## Sc₆GeS₅ [C2/m, monoclinic]
DFT (r2SCAN) results
calculated band gap: 0.00 eV

## Rb₂PoCl₆ [I4/m, tetragonal]
DFT-PBEsol results
static dielectric constant: 8.1

## Ag₂Al₆As₃PTe₄ [Fmm2, orthorhombic]
hybrid DFT (HSE06) results
volume: 26.3 Å³ per atom

## Pb₄Cd₂S₃Se₃ [C2/m, monoclinic]
HISS+SOC results
remark: doubtful
electron effective mass: 0.21 electron masses

## HgP₂ (mercury phosphide) [P6₃/mmc, hexagonal], (112̄0) face, 8.2 Å thick
DFT-PBEsol results
work function: 4.69 eV

## AgAl intermetallic [C2/m, monoclinic], neutral Oᵢ center, silver-rich, 24 atoms/cell
MACE-MPA-0 (machine-learned potential) results
formation energy: -4.30 eV

## Hf₂ZrTiSe₈ (hafnium zirconium titanium selenide) [C2/m, monoclinic], free-standing 2D crystal, 3 ML
HSE06+D3 results
calculated smallest direct gap: 0.772 eV

## Ta₂SnO₆ (tantalum tin oxide) [C2/m, monoclinic], (110) face, 10.6 Å thick
hybrid DFT (HSE06) results
mean distance to the nearest neighbour: 1.918 Å
distance between the film's outermost nuclei: 10.62 Å
shortest distance between two atoms: 1.730 Å

## Te₄O₉ [R3̄, rhombohedral], Nb_Te center (6-fold site), 1 out of 8
rVV10 results
remark: doubtful
net spin moment of the cell: 0.452 μB
largest spin moment on one atom: 0.030 μB

## SrZn₃Ga₂ intermetallic [P6/mmm, hexagonal], neutral V_Ga center, vs. pure elements, 36 atoms/cell
MACE-MPA-0 (machine-learned potential) results
formation energy: 0.34 eV

## ZrSn₄S₂Se₈ [P3m1, trigonal], neutral Se_Sn center (site 1 of 4), vs. pure elements, 45 atoms/cell
DFT (LDA) results
remark: doubtful: it includes the strain energy of another functional's geometry
formation energy: 1.57 eV

## MgYPdAu intermetallic [F4̄3m, cubic], (110) face, 9.6 Å thick
PET-OMAD-S (machine-learned potential) results
surface energy: 0.97 J/m²

## α-Li₂O, Be_Li center, 1 out of 32
rSCAN results
remark: doubtful: it includes the strain energy of another functional's geometry
substitution energy: 3.12 eV

## Ti₆VMoC₄ (titanium vanadium molybdenum carbide) [R3m, rhombohedral], neutral Oᵢ center, periodic cell with 24 atoms
HSE12s results
density of states within about 0.4 eV of the Fermi level: 0.511 states/eV per atom

## CoFCl [P2₁/m, monoclinic], free-standing 2D crystal, 1L
sX-LDA results
largest spin moment on one atom: 2.828 μB

## Y₃PTe₂(101̄0) surface [P3̄m1, trigonal], 10.7 Å thick
DFT (r2SCAN) results
surface energy: 1.08 J/m²

## HfCrFeAl intermetallic [F4̄3m, cubic], (110) face, 4.3 Å thick
PBEsol+SOC results
surface energy: 2.25 J/m²

## V₂AgS₄ (vanadium silver sulfide) [Imm2, orthorhombic]
DFT (LDA) results
density of states within about 0.4 eV of the Fermi level: 0.604 states/eV per atom

## SrV2O6 [C2/m], (010) surface, 5.4 Å film
hybrid DFT (HSE06) results
calculated band gap: 3.73 eV

## Li2TiF6 [P-31m]
SevenNet-0 (machine-learned potential) results
bulk modulus: 56 GPa

## MgTiAuAg intermetallic [F4̄3m, cubic], (110) face, 9.1 Å thick
hybrid DFT (HSE06) results
work function: 4.17 eV

## RhGe4 [P3121], In substituting for Ge (site 1 of 3), 1 in 24
DFT-PBEsol results
density of states within about 0.4 eV of the Fermi level: 0.285 states/eV per atom

## HfTiSSe3 [C2/m], sheet, 2 layers
rev-vdW-DF2 results
density of states within about 0.2 eV of the Fermi level: 0.118 states/eV per atom

## La₄HfAs₅ (lanthanum hafnium arsenide) [I4, tetragonal], (110) face, 13.3 Å thick
r2SCAN+SOC results
work function: 2.63 eV